Compound  Space group  Case  measured  Method  Calculated Eg [eV]
HgMgTe₄Zn₂  P4̄m2, no. 115  [100] axis strained uniaxially by -2.25%  -  PBEsol  0.54
BiPb  P4/mmm, no. 123  ε_biax = -2% in the (110) plane  -  LDA  0.00
O₂Ti  P4₂/nmc, no. 137  at 2 GPa  O2Ti (phase not stated) at ambient pressure: band gap = 3.03 eV (300 K)  HSE06  3.92
S₃SeZn₄  P3m1, no. 156  -  -  HSE06@PBE  2.47